Simulation summary

PBE+rVV10L predicts that PAsO₄ in Pnma, orthorhombic (under biaxial strain of -2.4% in the (001) plane) has a calculated min. direct gap of 4.760 eV.
Measurements on InGaO3 (C2/m) find a band gap of 3.3 eV (β-Ga2O3 type, approximate). HSE06@PBE gives monoclinic InGaO3 in C2/m a calculated min. direct gap of 3.430 eV.
When unstrained Si (phase not stated) is measured, the smallest direct gap is 3.4 eV (4.2 K, at Γ point). HSE06@PBE gives hexagonal diamond Si (under biaxial strain of -1.5% in the (0001) plane) a calculated min. direct gap of 1.973 eV.
GW (G₀W₀@PBEsol) gives InGa2AlO6 in R3 a calculated min. direct gap of 4.685 eV.